Ni2AgSn (space group Fm-3m) was studied in r²SCAN, where its N(EF) equals 0.529 states/eV per atom and its average band velocity magnitude at EF equals 6.658 10⁵ m/s. PtNi3Al4 (space group P4/mmm) (+2.4% biaxial strain in the (001) plane, other dimensions held) was studied in LDA, where its N(EF) equals 0.411 states/eV per atom. Within GGA-PBEsol, Zn2AsI (space group P-6m2) is found to have a N(EF) of 0.202 states/eV per atom and an average band velocity magnitude at EF of 5.899 10⁵ m/s. Pb3Sn (space group C2/m) was studied in r²SCAN, where its N(EF) equals 0.491 states/eV per atom. AlB2-type MgB2 (space group P6/mmm) (ε_[1-100] = +4.5%, uniaxial) was studied in GGA-PBE, where its N(EF) equals 0.234 states/eV per atom, its average band velocity magnitude at EF equals 8.503 10⁵ m/s, its E_strained − E_unstrained equals 23.04 meV/atom and its longitudinal stress in uniaxial tension (+) or compression (−) equals 16.99 GPa. InAs (space group P63/mmc) (at 4 gigapascals) was studied in GGA-PBEsol, where its N(EF) equals 0.373 states/eV per atom and its average band velocity magnitude at EF equals 8.218 10⁵ m/s. GeSb (space group Fm-3m) was studied in LDA, where its N(EF) equals 0.496 states/eV per atom and its average band velocity magnitude at EF equals 14.45 10⁵ m/s. Within RPBE, Sn3Ge5 (space group Cm) is found to have a N(EF) of 0.047 states/eV per atom.